Calculated properties

Q: What does LDA give for RbAg3Te2 (space group P-3m1)?
A: The formation energy is -0.24 eV per atom.